transition-state theory on rev-vdW-DF2//r²SCAN+rVV10 run on clean W(110), reaction [C4H3N]H* + MoCl5 → [C4H3N]MoCl4* + HCl at a full inhibitor layer of pyrrole (bound by pyrrole → C4H4N* + ½ H2; 4.7 per nm²), 1.48 nm² surface unit cell, gas-phase pressure of 10 Pa (remark: not checked against measurements; each molecule is taken to wait as the bound ion; from a constrained structure, not a true saddle; with estimated vibrations) finished: log10 of the reverse rate constant in s⁻¹ (400 °C) = 9.4, log10 of the reaction probability per collision (400 °C) = -2.3